DFT results

* ordered W₀.₂₅Mo₀.₇₅As₂Te₂ (011̄3) in P3m1: r²SCAN+rVV10 (remark: may be polar) E_surf 0.6 J m-2
* Co4Rh2O9 in P-3c1, (10-10) surface, no spin: DFT (r2SCAN) E_surf 2.4 J m-2
* Ga₂SrAs₂ (101̄1) in P6₃/mmc: DFT (r2SCAN) (remark: may be polar) E_surf 0.8 J m-2
* tungsten aluminum boride (150) in Cmcm: DFT (r2SCAN) E_surf 2.2 J m-2
* Ge3Te2Se in P3m1, (01-13) surface: r²SCAN+rVV10 E_surf 0.4 J m-2
* Zn₁₅Mg₂K₂ (0001) in R3̄m: DFT (r2SCAN) E_surf 0.7 J m-2
* Pd2AgHg in P4/mmm, (102) surface: DFT (r2SCAN) E_surf 1.1 J m-2
* Mg4Pt2H in I-42m, (110) surface: DFT-PBEsol E_surf 1.0 J m-2
* MnFeCo2 in Fm-3m, (110) surface: DFT (r2SCAN) E_surf 2.6 J m-2
* FeMnBaF₇ (100) in P2₁/c: r²SCAN+U E_surf 0.5 J m-2
* LiBiGeS4 in P4/nnc, (110) surface: r²SCAN+rVV10 E_surf 0.3 J m-2
* Rh₅NiLa₈ (112) in I4̄, no spin: DFT (r2SCAN) E_surf 0.9 J m-2
* TaLuPbCaO₆ (001) in P2₁: DFT (r2SCAN) E_surf 0.8 J m-2
* Al₃MgGeN₅ (102̄) in P2₁: DFT (r2SCAN) E_surf 2.1 J m-2
* Nb₂Ta₅ (303̄1) in P6/mmm: DFT (r2SCAN) E_surf 2.5 J m-2
* Li2B in Cmcm, (010) surface: r²SCAN+rVV10 (remark: perhaps lowered by a distortion) E_surf 0.5 J m-2
* HfZrPt2Ge2 in P-4m2, (102) surface: DFT (r2SCAN) (remark: may be polar) E_surf 2.1 J m-2
* Zr6RuSi2 in P-62m, (10-11) surface: DFT (r2SCAN) E_surf 1.9 J m-2
* zirconium monogermanide (110) in Pnma: DFT (r2SCAN) E_surf 1.5 J m-2
* AlGa₂Hf (111) in P4/mmm: DFT (r2SCAN) E_surf 0.8 J m-2
* ordered Hf₁.₅Ti₀.₅Ni (111) in Fd3̄m, no spin: DFT (r2SCAN) E_surf 2.1 J m-2
* Sn₃PtSe₄S₄ (101̄8) in P3̄m1: r²SCAN+rVV10 E_surf 0.5 J m-2
* Na5Ca2LaN2 in Cm, (001) surface: r²SCAN+rVV10 E_surf 0.4 J m-2
* Pt₂FeSbO₈ (100) in Imm2: r²SCAN+U E_surf 1.1 J m-2